Simulation summary

Compound  Space group  System  Functional  Remark  Surface formation energy [J m-2]
V₂BiYO₈(100) surface  #119  10.8 Å film  HSE06  -  0.41
Cd₅S₃SeTe(010) surface  #44  8.5 Å film  r2SCAN+D3(BJ)-ATM  doubtful: it includes the strain energy of another functional's geometry  0.45
Ba3Au  R-3m  (11-20) surface, 11.5 Å film  LDA  -  0.68
IrMoTaTi(110) surface  #216  4.4 Å film  r2SCAN+SOC  -  2.72
PdPtSi₂(010) surface  #11  5.3 Å film  r2SCAN+rVV10  doubtful: it includes the strain energy of another functional's geometry  1.76
In₃P₂As(010) surface  #9  18.9 Å film  r2SCAN  -  0.65
SnZnAsSb(010) surface  #9  4.3 Å film  PBEsol  -  0.49
Zn₂AgY₃Mg₃(101̄0) surface  #189  19.4 Å film  LDA  doubtful: it includes the strain energy of another functional's geometry  1.57
CoRhTi₄(101) surface  #123  11.4 Å film  PBEsol  doubtful: the cell isn't fully relaxed  2.45
Na₃Sr₂CaSb₂Bi(010) surface  #38  20.9 Å film  PET-OMat-S (machine-learned potential)  -  0.53
YMg₄Ca₅(101) surface  #123  11.4 Å film  HSE12s  doubtful: it includes the strain energy of another functional's geometry  0.65
Al₂MnCr(110) surface  #99  6.1 Å film  r2SCAN+rVV10  -  2.18
Au₂Ca₅(001) surface  #15  11.4 Å film  PBEsol  -  0.69
In₅P₄Sb(010) surface  #8  8.5 Å film  r2SCAN+D3(BJ)-ATM  -  0.71
Al₃RhS₆(112̄0) surface  #148  12.0 Å film  HISS  doubtful: it includes the strain energy of another functional's geometry  0.72
CuCo₄(100) surface  #87  8.2 Å film  r2SCAN+rVV10  doubtful: it includes the strain energy of another functional's geometry  2.82
IrRuO₄(010) surface  #65  9.5 Å film  r2SCAN  -  1.59
Cu₁₃Pt₂(010) surface  #2  10.7 Å film  rev-vdW-DF2  doubtful: it includes the strain energy of another functional's geometry  2.03
GaAgCa₂N(001) surface  #11  14.7 Å film  HSE06  doubtful: it includes the strain energy of another functional's geometry  0.55
ZrAsS  Immm  (100) surface, 7.2 Å film  r2SCAN+SOC  doubtful: it includes the strain energy of another functional's geometry  1.30
Zn₄MgS₄Se(100) surface  #44  5.8 Å film  r2SCAN+SOC  doubtful: it includes the strain energy of another functional's geometry  0.57
TiTa₃C₄(112̄0) surface  #166  7.8 Å film  MACE-MPA-0 (machine-learned potential)  -  2.91
Pt₂Te(0001) surface  #194  17.4 Å film  PBEsol  -  2.09
BiInAu(112̄0) surface  #186  6.7 Å film  PET-OMat-S (machine-learned potential)  -  0.41